Simulation summary

Na2TlSbBr6 (R3, no. 146) was studied in r2SCAN + spin-orbit coupling, where its valence spin splitting equals 9 meV, its valence spin splitting coefficient α equals 0.22 eV Å, its conduction spin splitting equals 130 meV and its conduction spin splitting coefficient α equals 0.66 eV Å. Within r2SCAN+rVV10, ZrP2O6F2 (P-3m1, no. 164) is found to have a formation energy of -2.98 eV/atom. Within r2SCAN+rVV10, C11H15BF2 (P-1, no. 2) is found to have an elastic constant (C24) of 2.0 GPa, an elastic constant (C25) of -1.0 GPa, an elastic constant (C26) of 2.1 GPa, an elastic constant (C34) of 2.0 GPa, an elastic constant (C35) of -1.7 GPa and an elastic constant (C36) of -2.7 GPa. Within r2SCAN+U, Sr2YFeO5 (Cmc21, no. 36) is found to have a shear modulus of 55.6 GPa, a Young's modulus of 140 GPa, a Poisson ratio of 0.26, a density of 5.13 g/cm³, a hydrostatic bulk modulus of 92.8 GPa and a universal anisotropy index of 0.39. KSrIrH6 (F-43m, no. 216) was studied in r2SCAN shifted to the HSE06 gap, where its refractive index at long wavelengths equals 1.87, its electronic permittivity equals 3.48, its refractive index at 589 nm equals 1.90, its Abbe number equals 32, its onset of direct absorption at 1 per μm equals 4.88 eV and its computed onset above band gap equals 0.30 eV. TlGaGeF6 (C2) was studied in r²SCAN, where its mean Bader charge (Tl) equals 0.92 e, its mean Bader charge (Ga) equals 2.18 e, its mean Bader charge (Ge) equals 1.54 e and its mean Bader charge (F) equals -0.77 e. NdBN2 (R-3c) was studied in r²SCAN, where its hole mass (in the ab plane) equals 1.4 m_e and its hole mass (along c) equals 1.2 m_e. ZrCuAu2 (Pmmn, no. 59) was studied in r²SCAN, where its plasma frequency equals 4.61 eV, its rms Fermi velocity equals 5.56 ×10⁵ m/s, its resistivity times mean free path equals 13.6 ×10⁻¹⁶ Ω m², its lowest plasma frequency equals 3.73 eV, its highest plasma frequency equals 5.52 eV and its resistivity times mean free path along best axis equals 9.56 ×10⁻¹⁶ Ω m². Within r²SCAN, Ag2CuSnS4 (I-4, no. 82) is found to have a mean Bader basin volume (Ag) of 21.5 Å³, a mean Bader basin volume (Cu) of 13.5 Å³, a mean Bader basin volume (Sn) of 18.9 Å³ and a mean Bader basin volume (S) of 25.5 Å³. Mg14FeAlO16 (Pmmm, no. 47) was studied in r2SCAN+U, where its gap slope with pressure equals 40.0 meV/GPa, its computed gap slope with log volume equals -6.68 eV, its log moment slope with log volume equals 0.04 and its hydrostatic bulk modulus equals 167 GPa. Within r²SCAN, SrCu4Zn9 (I4/mcm, no. 140) is found to have a resistivity times mean free path along worst axis of 14.9 ×10⁻¹⁶ Ω m². Within r2SCAN+U+rVV10, RbCoMoCl6 (C2) is found to have a field gradient Vzz (Rb) of -3.97 ×10²¹ V/m², a field gradient's asymmetry (Rb) of 0.01, a quadrupole coupling size (Rb) of 12.8 MHz, a highest NQR line (Rb) of 6.40 MHz, a field gradient Vzz (Co) of 8.31 ×10²¹ V/m² and a field gradient's asymmetry (Co) of 0.08. CaLaAgS3 (Pnma, no. 62) was studied in r²SCAN, where its distance to the next valence band equals 0.13 eV. Sc3Pt4Ge4 (Immm, no. 71) was studied in r²SCAN, where its bulk modulus equals 157 GPa. AgInGa5 (P4/mmm, no. 123) was studied in r²SCAN, where its shear modulus equals 6.5 GPa, its Young's modulus equals 18.8 GPa, its Poisson ratio equals 0.44, its density equals 6.88 g/cm³, its hydrostatic bulk modulus equals 54.6 GPa and its universal anisotropy index equals 2.8. Within r2SCAN+U, YCrW2O8 (P2/c, no. 13) is found to have a mean Bader basin volume (Y) of 12.0 Å³, a mean Bader basin volume (Cr) of 8.4 Å³, a mean Bader basin volume (W) of 9.8 Å³ and a mean Bader basin volume (O) of 12.6 Å³.